First-principles data

C2 Nb2 Ta1 (R-3m) was studied in DFT (r2SCAN), where its resistivity times mean free path, ρλ (along c) equals 9.842 10⁻¹⁶ Ω m².
Au1 Ru1 Sc1 Zr1 (P4mm) was studied in DFT (r2SCAN), where its resistivity times mean free path, ρλ (along c) equals 8.504 10⁻¹⁶ Ω m².